Computed values

When the (011̄8) facet of HfNb₃C₄ [R3̄m, No. 166] is calculated with the study of adsorption in HSE06+D4 (starting from r2SCAN's structures), the ΔE_H* (HSE06+D4) is -0.14 eV. When the (010) surface of Zr5TiN6 [Cmcm] is calculated with the study of adsorption in HSE06+D4 (starting from r2SCAN's structures), the ΔE_H* (HSE06+D4) is -1.19 eV, the ΔE_S* (HSE06+D4) is -3.41 eV and the E_ads(H) − E_ads(S) (HSE06+D4) is 2.22 eV. We ran the study of adsorption in HSE06+D4 (starting from r2SCAN's structures) on the (100) surface of Cs2TiAs2O8 [Pnma] and found that its ΔE_H* (HSE06+D4) is -0.05 eV. When the (001) facet of Y₂Ru₂Ga [Immm, No. 71] is calculated with the study of adsorption in HSE06+D4 (starting from r2SCAN's structures), the ΔE_H* (HSE06+D4) is -0.77 eV. When the (0001) facet of Zr₂SnC MAX phase [P6₃/mmc, No. 194] is calculated with the study of adsorption in HSE06+D4 (starting from r2SCAN's structures), the ΔE_H* (HSE06+D4) is -1.68 eV. When the (10-14) surface of Hf2CN [R-3m] is calculated with the study of adsorption in HSE06+D4 (starting from r2SCAN's structures), the ΔE_H* (HSE06+D4) is 0.19 eV. When the (001) facet of HfNbSn [I4/mmm, No. 139] is calculated with the study of adsorption in HSE06+D4 (starting from r2SCAN's structures), the ΔE_H* (HSE06+D4) is 0.07 eV. We ran the study of adsorption in HSE06+D4 (starting from r2SCAN's structures) on the (0001) facet of Hf₂Ta₂Al₃ [P6/mmm, No. 191] and found that its ΔE_H* (HSE06+D4) is -1.214 eV.